Calculated properties

Al5TiV4 (No. 123)
functional: DFT (r2SCAN)
magnetic moment per atom: 0.00 μB/atom

CuScSe3Sn (No. 63)
functional: r2SCAN + SOC
VB spin splitting: 0.00 meV
spin-splitting parameter α of the valence band: 0.00 eV Å
CB spin splitting: 0.00 meV
spin-splitting strength α in the conduction band: 0.00 eV Å